Computed values

| formula | symmetry | system | functional | average nearest-neighbor outward relaxation at the defect site [Å] | displacement d_max of the most displaced host atom [Å] |
|---|---|---|---|---|---|
| In6Ag6Ba | No. 12 | neutral barium-on-indium antisite defect (site 3 of 3), 26-atom cell | DFT (r2SCAN) | 0.132 | 0.327 |
| Pd6PtCr | No. 123 | neutral palladium vacancy (site 2 of 2), 32-atom cell | DFT (r2SCAN) | -0.054 | 0.077 |
| ordered Mg0.375Cd0.625S | No. 160 | neutral magnesium vacancy (site 2 of 3), 48-atom cell | DFT (r2SCAN) | 0.076 | 0.197 |
| CuPt5Mg4 | No. 123 | neutral copper-on-magnesium antisite defect (site 1 of 2), 40-atom cell | DFT (r2SCAN) | -0.032 | 0.080 |
| Ni6RhFe | No. 187 | neutral rhodium-on-nickel antisite defect (site 2 of 2), 24-atom cell | DFT (r2SCAN) | 0.031 | 0.050 |
| Ga2In4PAs5 | No. 1 | neutral indium vacancy (site 2 of 4), 36-atom cell | DFT (r2SCAN) | -0.278 | 0.474 |
| Al3Ag4 | No. 146 | neutral silver vacancy (site 2 of 2), 28-atom cell | DFT (r2SCAN) | -0.046 | 0.131 |
| Sn4Ga3MgSr2 | No. 21 | neutral gallium vacancy (5-fold site), 30-atom cell | DFT (r2SCAN) | -0.217 | 0.310 |
| Zn2MgCa5 | No. 69 | neutral zinc-on-magnesium antisite defect, 32-atom cell | DFT (r2SCAN) | -0.074 | 0.120 |
| Sc5SiTe5 | No. 2 | neutral tellurium vacancy (site 1 of 3), 33-atom cell | DFT (r2SCAN) | 0.275 | 0.286 |
| ordered CdS0.5Se0.5 | No. 24 | neutral sulfur vacancy (site 1 of 2), 32-atom cell | DFT (r2SCAN) | -0.232 | 0.723 |
| Lu4Se3S | Pm-3m | neutral Lu vacancy (next to 6 Se), 32-atom cell | DFT (r2SCAN) | -0.061 | 0.061 |